First-principles data

We ran r2SCAN+rVV10 on one Ne atom in compacted amorphous SiO2 (at the top of the barrier for crossing a ring of 10 Si and 10 O at one periodic cell's bottleneck, centred 1.84 Å from the nearest atom of the undisturbed structure, closest gas–glass contact Ne–O 2.28 Å) (remark: the glass is a bond-switching model) and found that its harmonic wavenumber of the guest with the glass held still (highest mode) is 340 cm-1 and its harmonic wavenumber of the guest with the glass held still (2nd highest mode) is 170 cm-1.